ZnPbHg6S8 (Pm) | PET-OMAD-S (machine-learned potential) (remark: without LO-TO splitting) | highest Γ-point phonon frequency: 293 cm-1
C1 Ge5 Nb1 Si5 (P3m1, No. 156) | vdW-DF3-opt1 (remark: doubtful: it includes the strain energy of another functional's geometry) | ΔEf: 0.4 eV per atom
TiAgAl3 (P3m1) | PET-MAD-S 1.6 (machine-learned potential) | Hill-averaged shear modulus GH: 44.42 GPa | Hill-averaged Young's modulus: 115.8 GPa | C11: 159.7 GPa | C12: 71.81 GPa | C13: 59.59 GPa | C33: 180.5 GPa
Mo1 Pt4 (I4/mmm, No. 139) | PBEsol+D3(BJ)-ATM | V/N: 15 Å³/atom
Ag2 Mg1 Si1 Te4 (I-42m, No. 121) | HSE06 | a: 6.283 Å | lattice parameter c: 12.70 Å | density: 5.157 g/cm³ | ⟨dNN⟩: 2.632 Å | d_min(Ag–first shell): 2.785 Å | maximum distance from Ag to its first-shell neighbors: 2.785 Å
Ru3Pt2NiAl2 (P4/mmm) | r2SCAN | N(E) within ~0.2 eV of EF: 0.884 states/eV per atom
Al2 Co5 Ti3 (P4/mmm, No. 123), (001)-plane biaxial strain: +1.2% | rMS-RPBEl (remark: doubtful) | net spin moment: 0.3 μB per atom
Mo2Ni3Au3 (Pmmn), on the lattice of Mo2Pd3Au3 | r2SCAN | N(E) within ~0.4 eV of EF: 0.889 states/eV per atom | DOS spin polarization near EF: 12.16 % | maximum site-projected spin moment: 2.023 Bohr magnetons
Cu1 Nb1 O3 (P2₁/c, No. 14), (001)-plane biaxial strain: -1% | HLE16 | 50th-percentile optical transition energy: 3.633 eV
Cu1 Li7 (Fm-3m, No. 225) | PBEsol+SOC | calculated VBM–CBM gap: 0.0 eV
In3 Mg2 Mn1 S8 (R-3m, No. 166) | SevenNet-l3i5 (machine-learned potential) | V/N: 22 Å³/atom
As1 Ga6 N2 P3 (P3m1, No. 156) | LAK | N(E) within ~0.4 eV of EF: 0.039 states/eV per atom
Cu1 La3 S7 Sn1 (P6₃, No. 173) | vdW-DF3-opt2 (remark: doubtful: it includes the strain energy of another functional's geometry) | ΔEf: -1.7 eV per atom
tetragonal Mo5Si3 (I4/mcm), -0.75% uniaxial strain along [110] | PBEsol | N(E) within ~0.4 eV of EF: 0.653 states/eV per atom | E_strain: 1.000 meV per atom | uniaxial tensile stress (negative in compression): -2.894 GPa
Al1 Ga2 Hf6 N3 (C2/m, No. 12) | r2SCAN | V/N: 15 Å³/atom
wurtzite CdSe (P63mc) | HSE06 | a: 4.348 Å | lattice parameter c: 7.088 Å | density: 5.478 g/cm³ | ⟨dNN⟩: 2.659 Å | d_min(Cd–first shell): 2.659 Å | maximum distance from Cd to its first-shell neighbors: 2.665 Å; vs experiment: a = 4.3, c = 7.02 Å (hexagonal, single crystal), density 5.74 g/cm³ (300 K)